According to LDA, neutral interstitial oxygen (O(i)) in α-quartz SiO2 (O-rich case, periodic cell with 27 atoms) has an E_form of 1.83 eV.

At the MACE-MPA-0+D3(BJ) (machine-learned potential) level, a neutral zinc vacancy defect (Vac(Zn)) (4-fold site) in Sn3Zn2O8 (P6_3mc) (26-atom simulation cell, with respect to the elemental phases) shows an E_form of 5.39 eV.

According to r2SCAN, a neutral lithium interstitial defect (Li(i)) in ordered Ge0.5Si0.5O2 (C222_1) (24-atom simulation cell, with respect to the elemental phases) has an E_form of 0.03 eV.

At the PBE level, a neutral chlorine vacancy defect (Vac(Cl)) (site 4 of 6) in ordered RuCl1.5Br1.5 (Pm) (32-atom simulation cell, with respect to the elemental phases) (remark: doubtful: it includes the strain energy of another functional's geometry) shows an E_form of 2.27 eV.

At the AM05 level, a neutral single vacancy (Vac(Ir)) in face-centered cubic Ir (36-atom simulation cell, with respect to the elemental phases) (remark: doubtful: it includes the strain energy of another functional's geometry) shows an E_form of 2.24 eV. In experiments on Ir (Fm-3m), the vacancy formation energy is 1.97 eV.

At the PBEsol level, neutral gallium on the antimony site (Ga(Sb)) (site 2 of 3) in ordered In0.75Ga0.25P0.25Sb0.75 (Pmm2) (32-atom simulation cell, with respect to the elemental phases) shows an E_form of 1.13 eV.

According to MACE-MPA-0 (machine-learned potential), a neutral gallium vacancy defect (Vac(Ga)) in CuPt-ordered In0.5Ga0.5As (R3m) (28-atom simulation cell, with respect to the elemental phases) has an E_form of 1.92 eV.

According to PBEsol, a neutral iridium vacancy defect (Vac(Ir)) in IrK4O4 (I4/m) (36-atom simulation cell, with respect to the elemental phases) has an E_form of 5.71 eV.

At the PET-MAD-S 1.6 (machine-learned potential) level, a neutral S interstitial in LiSbS3 (R3c) (30-atom cell, from the pure elements) shows an E_form of -0.12 eV.

According to MS2, neutral platinum on the ruthenium site (Pt(Ru)) in Pt2Ru (Immm) (Pt-rich case, periodic cell with 27 atoms) (remark: doubtful: it includes the strain energy of another functional's geometry) has an E_form of -0.02 eV.

At the PBE level, a neutral zirconium vacancy defect (Vac(Zr)) in Ti2ZrN3 (P-3m1) (24-atom simulation cell, with respect to the elemental phases) shows an E_form of 2.65 eV.

According to PBEsol, a neutral B interstitial in ZrTiN2 (R-3m) (28-atom cell, from the pure elements) has an E_form of 3.77 eV.

According to MACE-MPA-0 (machine-learned potential), a neutral In vacancy in Al3InSb4 (P-43m) (32-atom cell, from the pure elements) has an E_form of 1.41 eV.

At the PBEsol level, a neutral molybdenum vacancy defect (Vac(Mo)) (site 2 of 2) in δ-MoN (P6_3mc) (N-rich case, periodic cell with 32 atoms) shows an E_form of 0.13 eV.

According to PBE, neutral interstitial scandium (Sc(i)) in Ga2InScO6 (P-3m1) (30-atom simulation cell, with respect to the elemental phases) (remark: doubtful: it includes the strain energy of another functional's geometry) has an E_form of 4.13 eV.

At the SevenNet-0+D3(BJ) (machine-learned potential) level, a neutral Ge vacancy in Li2Be2GeS (P4mm) (24-atom cell, from the pure elements) shows an E_form of 1.42 eV.

According to PBEsol, a neutral silver vacancy defect (Vac(Ag)) in TaAgS3 (Cmcm) (30-atom simulation cell, with respect to the elemental phases) has an E_form of 0.53 eV.

According to PET-OMat-S (machine-learned potential), a neutral hydrogen interstitial defect (H(i)) in NbHf2N3 (Immm) (30-atom simulation cell, with respect to the elemental phases) has an E_form of 1.59 eV.

According to r2SCAN, a neutral oxygen vacancy defect (Vac(O)) in SnTiBa2O6 (Fm-3m) (30-atom simulation cell, with respect to the elemental phases) (remark: doubtful: it includes the strain energy of another functional's geometry) has an E_form of 4.46 eV.

According to LDA, a neutral Mg vacancy in MgO (Fm-3m) (54-atom cell, O-rich) (remark: doubtful: it includes the strain energy of another functional's geometry) has an E_form of 2.76 eV.

At the PW91 level, a neutral iron vacancy defect (Vac(Fe)) in FeNbSb half-Heusler (24-atom simulation cell, with respect to the elemental phases) (remark: doubtful: it includes the strain energy of another functional's geometry) shows an E_form of 2.67 eV.

At the MACE-MPA-0+D3(BJ) (machine-learned potential) level, a neutral oxygen vacancy defect (Vac(O)) (site 2 of 3) in Ti2LaKO6 (Amm2) (40-atom simulation cell, with respect to the elemental phases) shows an E_form of 4.26 eV.

According to AM05, a neutral O vacancy in spinel CdGa2O4 (Fd-3m) (28-atom cell, from the pure elements) (remark: doubtful: it includes the strain energy of another functional's geometry) has an E_form of 3.82 eV.

According to PBE, a neutral selenium vacancy defect (Vac(Se)) (next to 1 Hf and 2 Zr) in a sheet of TaZrHfSe6 (27-atom simulation cell, with respect to the elemental phases) (remark: doubtful: it includes the strain energy of another functional's geometry) has an E_form of 2.79 eV.